Compound; Symmetry; Case; Functional; Remark; Result
rhombohedral SSb2Se2; R3m; two-dimensional (2D) nanosheet, 1 layer; TASK; -; electron effective mass m* 0.17 m_0
tetragonal MoTaW2; P4/mmm; hafnium incorporated on the tantalum sublattice (Hf_Ta), 1 in 8; r2SCAN+SOC; -; mean density of states in a window of roughly ±0.4 eV centred on E_F 0.412 states/eV per atom
tetragonal Ag3AlCa2Sn4; P-4m2; neutral interstitial silver (Ag_i), 30-atom cell; hybrid DFT (HSE06); -; mean density of states in a window of roughly ±0.4 eV centred on E_F 0.178 states/eV per atom
orthorhombic HfO8Ti2V (010); Immm; 9.8 Å film; vdW-DF2; -; magnetization M 0.08 μB/atom
triclinic FeRuSc10; P-1; -; DFT (PBEsol); -; average volume per atom 21.0 Å³ per atom
Ag8Sb; I4/mmm; (100) surface, 8.7 Å film; optPBE-vdW; doubtful: it includes the strain energy of another functional's geometry; surface energy σ 0.90 J/m²
trigonal HfPt2S2Se4; P3m1; -; rVV10; doubtful: the average over energy may be far from the value at the Fermi level itself, and can even change the other way; mean density of states in a window of roughly ±0.4 eV centred on E_F 0.141 states/eV per atom
Ba2TaAs3; Cmcm; (100) surface, 12.8 Å film; HISS; -; calculated energy gap 0.00 eV
tetragonal AlFe5Ti4; P4/mmm; -; DFT (PBEsol); -; mean density of states in a window of roughly ±0.4 eV centred on E_F 0.639 states/eV per atom
tetragonal Ni2PtW; I-4m2; -; hybrid DFT (HSE06); doubtful: it includes the strain energy of another functional's geometry; formation energy from the elements -0.12 eV per atom
D03 Mg3Tb (110); -; 5.1 Å film; PBEsol+SOC; -; workfunction 3.45 eV
rhombohedral ordered GeS0.5Te0.5; R3m; -; DFT (PBEsol); -; average volume per atom 22.4 Å³ per atom
tetragonal Ag2Al; P4/nmm; indium incorporated on the silver sublattice (In_Ag) (next to 12 Ag), 1 in 16; r2SCAN+SOC; doubtful: it includes the strain energy of another functional's geometry; ΔE_sub -0.22 eV
monoclinic RbSe2Ti; C2/c; -; DFT (PBEsol); doubtful: the gap is so narrow that the bands may be inverted; electron effective mass m* 1.77 m_0
BaSrGe3; Cmcm; (001) surface, 10.5 Å film; hybrid DFT (HSE06); -; calculated energy gap 0.00 eV
B2 AlRu; Pm-3m; -; v2-sregTM; -; "refractive index at 193 nm 2.762; extinction coefficient k at 193 nm 0.973"
cubic AlGeNi (110); F-43m; 7.9 Å film; SG4; doubtful: it includes the strain energy of another functional's geometry; surface energy σ 1.65 J/m²
hexagonal BaGa2Ir; P6_3/mmc; -; r2SCAN+D3(BJ)-ATM+SOC; -; formation energy from the elements -0.57 eV per atom
Al4PAs3; P-4m2; -; r2SCAN0; -; "calculated largest gap near E_F 2.864 eV; calculated E_gap (HOMO-LUMO) 2.864 eV"
tetragonal Ca2Ge3MgZn4; P-4m2; neutral magnesium-on-calcium antisite (Mg_Ca), 30-atom cell; GAM; -; mean density of states in a window of roughly ±0.4 eV centred on E_F 0.258 states/eV per atom
orthorhombic Au3SiY2; Pmm2; -; DFT (r2SCAN); -; "lattice parameter a 3.582 Å; b-axis lattice constant 4.392 Å; lattice parameter c 7.982 Å; D_calc 10.54 g/cm³; ⟨d_NN⟩ 2.719 Å; average bond length from Si to its 3 closest atoms 2.481 Å"
hexagonal H3LaO3; P6_3/m; neutral lithium interstitial defect (Li_i), 28-atom cell, from the pure elements; DFT (PBEsol); doubtful: the cell isn't fully relaxed; formation energy E_f 0.53 eV
orthorhombic Al4PtRh3; Pmmm; -; hybrid DFT (HSE06); -; average volume per atom 13.4 Å³ per atom
hexagonal CuLaNi4; P-6m2; neutral lanthanum vacancy (V_La), 36-atom cell, from the pure elements; DFT (PBEsol); -; formation energy E_f 4.57 eV